Calculated properties

Ba2Pd4Zn3Ga in P-4m2 was studied in mBEEF, where its near-Fermi-level density of states (DOS, window half-width ≈ 0.2 eV) equals 0.448 states/eV per atom.
Ta3Zn in Pm-3n was studied in PBEsol (remark: doubtful), where its near-Fermi-level density of states (DOS, window half-width ≈ 0.2 eV) equals 1.282 states/eV per atom.